Calculated properties

tantalum(IV) carbide (Fm-3m), under [100] uniaxial tensile stress / r²SCAN / distance between the Ta-C neighbours that the load stretches most (at 0% tensile strain) 2.231 Å / distance between the Ta-C neighbours that the load stretches most (at 1% tensile strain) 2.253 Å / distance between the Ta-C neighbours that the load stretches most (at 2.5% tensile strain) 2.287 Å / distance between the Ta-C neighbours that the load stretches most (at 5% tensile strain) 2.342 Å